Simulation summary

Ba3B2As4 in P2_12_12_1
functional: PBEsol
conduction-band effective mass: 0.70 mₑ

PbGeSSe in R3m
functional: PBE
conduction-band effective mass: 0.23 mₑ

GaB3N2As2 in Pmm2
functional: rev-vdW-DF2
remark: doubtful: the gap is so narrow that the bands may be inverted
conduction-band effective mass: 0.46 mₑ

HfGe2Si3N8 in Pm, +1.6% biaxial (100) strain at constant perpendicular cell length
functional: PBEsol
conduction-band effective mass: 0.38 mₑ

Rb4KNaAu2O2 in P4/mmm, -1.5% biaxial strain in the (001) plane
functional: PBEsol
remark: doubtful: the gap is so narrow that the bands may be inverted
conduction-band effective mass: 0.32 mₑ

AuHO in Aem2, (100) in-plane biaxial strain of -1.6%
functional: optB86b-vdW
remark: doubtful: the gap is so narrow that the bands may be inverted
conduction-band effective mass: 0.67 mₑ

Sn2PtS5Se in P3m1
functional: r²SCAN+rVV10
conduction-band effective mass: 0.38 mₑ

La4N2Te3 in Pnnm
functional: PBE
conduction-band effective mass: 0.66 mₑ

TiGeO4 in F-43m, in the SiGeO4 lattice
functional: PBE
remark: doubtful
conduction-band effective mass: 3.65 mₑ

NaPbI3 in Pm-3m
functional: PBE
conduction-band effective mass: 0.17 mₑ

BaSrZr2O6 in P4/mmm
functional: LDA+U
conduction-band effective mass: 0.47 mₑ

TlInClBr in P4mm, -1% strain applied along the [001] axis
functional: PBE
conduction-band effective mass: 0.25 mₑ